DFT results

crystal, symmetry, case, functional, remark, E_vac − E_VBM [eV], measured
monoclinic ordered Hf₀.₅Zr₀.₅O₂ (010) surface, P2₁/m, 7.1 Å film, DFT (PBE), -, 5.8, -
hexagonal yttrium sesquioxide (112̄0) surface, P3̄m1, 7.3 Å film, HSE06@PBE, -, 5.6, -
GaAlNAs, P3m1, "(11-20) surface, 5.3 Å film", DFT (PBEsol), -, 5.1, -
NaCl-type barium monoselenide (110) surface, -, 18.9 Å film, DFT (PBE), -, 3.9, "BaSe (cubic, Fm-3m): ionisation energy = 4.7 eV (298 K, photoelectric threshold)"
Zn3STe2, P3m1, "(11-20) surface, 8.3 Å film", HSE06@PBE, -, 5.9, -
orthorhombic bismuth orthophosphate (001) surface, Cmcm, 10.8 Å film, DFT (PBEsol), -, 7.3, -
tetragonal magnesium difluoride (001) surface, -, 10.7 Å film, DFT (r2SCAN), -, 8.3, -
Hf2N2ClBr, R3m, "sheet, 2 layers", PBE+D3(BJ), doubtful, 6.0, -
orthorhombic sodium trifluorozincate (001) surface, Pnma, 10.8 Å film, HSE06@PBE, -, 9.2, -
rhombohedral Al₂CS (112̄0) surface, R3m, 8.6 Å film, DFT (PBEsol), -, 4.7, -
monoclinic bismuth disulfide (001) surface, C2/m, 22.0 Å film, PBE0@PBE, -, 5.6, -
orthorhombic BiSbS₂I₂, Pmc2₁, "free-standing 2D crystal, 2 layers", hybrid DFT (HSE06), -, 6.7, -
rhombohedral GeSb₂Se₂Te₂, R3m, "free-standing 2D crystal, 2 layers", rVV10, doubtful, 4.7, -
β-Y2Si2O7, C2/m, "(110) surface, 5.4 Å film", DFT-LDA, -, 6.4, -
hexagonal trisodium antimonide (0001) surface, P6₃/mmc, 4.8 Å film, SCAN, -, 2.8, "Na3Sb (P63/mmc): ionisation energy = 3.1 eV (film, photoelectric threshold energy, photoemission threshold)"
CaLiAs, P-62m, "(10-10) surface, 6.2 Å film", DFT (PBE), -, 3.1, -
tetragonal SnSi₂Ge₃ (100) surface, I4̄m2, "8.1 Å film, hydrogen-capped", hybrid DFT (HSE06), -, 4.8, -
hexagonal KSn₂AsBr₂ (112̄0) surface, P6̄m2, 8.3 Å film, DFT (r2SCAN), -, 4.3, -
δ-gallium monoselenide, P6₃mc, "free-standing 2D crystal, 3 layers", DFT-LDA, -, 5.5, GaSe (phase not stated): ionisation energy = 5.4 eV
zinc-blende GaN, F-43m, "(110) surface, 8.0 Å film", DFT (PBE), -, 5.7, GaN (P63mc): ionisation energy = 7.5 eV (p-type; sum of electron affinity and band gap)
monoclinic titanium tin sulfide (TiSn₂S₆), C2/m, "free-standing 2D crystal, 2 layers", r²SCAN+D3(BJ), -, 6.7, -
rhombohedral SnGeSeTe (010) surface, R3m, 6.3 Å film, PW91, -, 4.6, -
CuPt-ordered In2PAs, R3m, "(11-20) surface, 6.3 Å film", DFT (PBE), -, 5.0, -
HfPtS4, P2/m, "sheet, 1 layer", PBE+D3(BJ), -, 6.0, -